formula  space group  theory  remark  highest-frequency Γ mode without LO–TO splitting [cm^-1]
Ba6STeSe4  C2/m  PBEsol  without LO-TO splitting  183